First-principles data

When Mg2CdI6 (C2/m) (at a pressure of 4 GPa) is calculated with DFT-LDA, the electron effective mass is 0.40 m_e.
When Pt2Sn3 (R-3c) is calculated with DFT (PBEsol), the formation energy from the elements is -0.5 eV atom⁻¹.
When L12 Fe3Ga (Pm-3m) is calculated with DFT-LDA, the net spin moment is 1.7 μB/atom.
When PdTe5 (C2/m) (+1% biaxial strain parallel to (001)) is calculated with PBEsol+SOC, the density of states within about 0.2 eV of the Fermi energy is 0.197 states/eV per atom.
When a nanosheet of PbFI is calculated with G0W0+BSE, the binding energy of the lowest zero-momentum exciton is 0.747 eV and the lowest optically allowed excitonic transition energy is 3.828 eV.
We ran r2SCAN meta-GGA on W5Sn (Cmmm) and found that its atomic volume is 17 Å^3/atom.
When Mg2SbN3 (C2/c) is calculated with SevenNet-l3i5 (machine-learned potential), the Voigt–Reuss–Hill shear modulus is 58.00 GPa, the VRH-averaged elastic modulus E is 151.2 GPa, the ν_VRH is 0.304, the isotropic aggregate V_P is 6.784 km s⁻¹, the speed of sound (shear waves, polycrystal) is 3.603 km s⁻¹ and the Debye temperature (elastic) is 507.8 K.
We ran HSE06 hybrid DFT on ZrAl2N (Cmmm) (remark: doubtful) and found that its average Fermi velocity is 7.042 10⁵ m/s.
We ran r²SCAN+rVV10 on C11b Cr2Al (I4/mmm) and found that its density of states within about 0.2 eV of the Fermi energy is 0.780 states/eV per atom and its average Fermi velocity is 3.021 10⁵ m/s.
We ran HSE06 hybrid DFT on Cs2InBiI6 (R-3) and found that its theoretical density is 4.462 g/cm3, its avg. NN distance r_NN is 3.285 Å, its a is 9.031 Å, its c-axis lattice parameter is 21.36 Å and its average distance from the Cs site to its 6 nearest neighbors is 4.148 Å.
We ran MACE-MPA-0 (machine-learned potential) on Sr2RuSe4 (I4/mmm) and found that its elastic modulus C44 is 8.65 GPa, its ν_VRH is 0.402, its isotropic aggregate V_P is 3.506 km s⁻¹, its speed of sound (shear waves, polycrystal) is 1.419 km s⁻¹ and its Debye temperature (elastic) is 159.7 K.
When CdGeI4 (C2/m) (at a pressure of 6 GPa) is calculated with r²SCANh, the computed band-gap energy is 2.3 eV.
We ran r2SCAN meta-GGA on ZrCo7 (Fm-3m) (cell parameters taken from ZrIr7) and found that its computed band-gap energy is 0.0 eV.
When SnSi2O6 (C222) is calculated with DFT (PBEsol), the formation energy from the elements is -2.3 eV atom⁻¹.
We ran MEAM (force field) on Co3Al4 (I4/mmm) (+1.5% biaxial strain parallel to (001), zero out-of-plane strain) (remark: doubtful: it relaxed to a cell whose proportions differ from the given one's by over 8%) and found that its E_strain is 4.983 meV atom⁻¹ and its average in-plane stress (σ_xx + σ_yy)/2 (tensile > 0) is 4.080 GPa.
When Cd3ZnS4 (R-3m) (at a pressure of 8 GPa) is calculated with r2SCAN meta-GGA, the computed band-gap energy is 0.6 eV.
We ran DD-r²SCANH on KGaSe2 (I-42d) (cell parameters taken from KInSe2) and found that its computed band-gap energy is 3.0 eV.
When Nb8Co3Cu (C222) is calculated with DFT (PBEsol), the density of states within about 0.4 eV of the Fermi energy is 1.038 states/eV per atom.
We ran r2SCAN meta-GGA on Tl2In2SbTe3 (Imm2) and found that its density of states within about 0.2 eV of the Fermi energy is 0.341 states/eV per atom.
We ran SevenNet-l3i5 (machine-learned potential) on ZnPd2In (Fm-3m) and found that its formation energy from the elements is -0.5 eV atom⁻¹.
When PuGa (R-3m) is calculated with WC (remark: not the ground state), the net spin moment is 2.1 μB/atom.
When NbPt2Se4Te2 (Cm) is calculated with PBEsol+DMFT, the largest lasting magnetic moment of any d shell in the paramagnetic regime is 0.236 μ_B, the largest instantaneous d-shell magnetic moment is 1.722 μ_B and the effective mass enhancement is 1.098.
Experimentally, unstrained MnB2 (P6/mmm) has an ordered moment of 2.6 μB (for Mn, 77 K). We ran rVV10+SOC on MnB2 (P6/mmm) ([0001] axis strained uniaxially by +1.2%) and found that its density of states within about 0.4 eV of the Fermi energy is 0.285 states/eV per atom, its maximum spin magnetic moment on a single atom is 2.142 μ_B and its magnitude of the largest atomic orbital magnetic moment is 0.007 μ_B.
When scheelite-type YVO4 (I41/a) is calculated with OFR2, the harmonic mean of the directional hole effective masses is 2.254 m_e.
We ran r²SCAN+rVV10 on WRu2Ni3Al4 (P4mm) and found that its density of states within about 0.2 eV of the Fermi energy is 0.592 states/eV per atom.
We ran rev-vdW-DF2 on HfSn2PtS8 (P3m1) and found that its formation energy from the elements is -0.8 eV atom⁻¹.
When Ca2LiIn3Al4 (P-4m2) is calculated with HSE12s (remark: doubtful), the density of states within about 0.2 eV of the Fermi energy is 0.187 states/eV per atom.
We ran r2SCAN meta-GGA on YLuAg4O8 (I-4) and found that its formation energy from the elements is -1.5 eV atom⁻¹.
We ran MS-B86bl on Mo2InGaO8 (Imm2) and found that its density of states within about 0.4 eV of the Fermi energy is 0.254 states/eV per atom, its spin polarization near E_F is 72.30 % and its maximum spin magnetic moment on a single atom is 1.219 μ_B.
When Fe2Ga2O5 (P-3m1) is calculated with PBEsol+DMFT, the largest lasting magnetic moment of any d shell in the paramagnetic regime is 3.851 μ_B and the largest instantaneous d-shell magnetic moment is 3.872 μ_B.
When CaSn2S3 (I4/mmm) is calculated with TASK, the electron effective mass is 0.24 m_e.
When Ca2MnCrF10 (P-1) (at a pressure of 6 GPa) is calculated with HSE03, the computed band-gap energy is 3.7 eV.